## ordered Sr0.5Ca0.5Cu2O2 (space group No. 119)
AM05 results
remark: doubtful: it includes the strain energy of another functional's geometry
energy of mixing ΔE_mix (reference states: SrCu2O2 and CaCu2O2, both in space group I41/amd): 7.277 meV/atom